First-principles data

Within WC, InGaBAlP4 (Pm, no. 6) (remark: doubtful: it includes the strain energy of another functional's geometry) is found to have an excess enthalpy over a mechanical mixture of Pm InGa2AlP4 and Pm InB2AlP4 of 17.72 meV per atom.